Crystal, Case, Theory, N–O bond length at the defect [angstrom]
ferroelectric orthorhombic HfO2, "N(O)-Sr(Hf) associate, q = -1, 3-coordinate O site, point group C1", HSE06 at r²SCAN's lattice, 1.525
m-ZrO2, "N(O) defect, q = +2, 3-coordinate O site, point group C1", HSE06 at r²SCAN's lattice, 1.369